Calculated properties

When Li2CaSc3Al4 in P4/mmm is calculated with r2SCAN, the formation energy is -0.25 eV/atom. We ran r2SCAN on Na2PdAs2 in Cmcm and found that its electronic permittivity is 13.26. When InGa2AsP2 in C2 is calculated with r²SCAN+rVV10, the magnetic moment is 0.00 μB/atom. We ran DD-r²SCANH with spin-orbit coupling on MgZn2N2 in P-3m1 and found that its computed band gap is 1.61 eV. We ran r2SCAN on TiWOs in I4mm and found that its magnetic moment is 0.00 μB/atom. We ran r2SCAN on LiSrSn2 in Cmcm and found that its formation energy is -0.58 eV/atom. We ran PBEsol, at 300 K with vibrations on SrLaNi4P4 in Cmmm and found that its volume at 300 K with vibrations by PBEsol is 15.16 Å³ per atom. When L21 ScNi2Ga is calculated with r2SCAN, the magnetic moment is 0.00 μB/atom. We ran anisotropic Eliashberg theory in r²SCAN on SrSn3As4 in R-3m and found that its superconducting temperature by anisotropic Eliashberg theory in r2SCAN is 0.1 K. When SrBi2Al2O7 in C2/m is calculated with HSE06, the computed least direct gap is 4.18 eV. When CsBr4Cl in P2_1/m is calculated with r²SCAN+rVV10, the formation energy is -0.78 eV/atom. When magnesium bromide in I-42d is calculated with r²SCAN+rVV10, the volume is 31.4 Å³/atom.